According to ωB97X-D3(BJ), gaseous SeH(NiPr2)⁻ (doublet, in loosely held pieces, anion of: (diisopropylamido)hydridoselenium) has a shortest Se–H distance of 1.472 Å and a Se–N interatomic distance of 4.513 Å.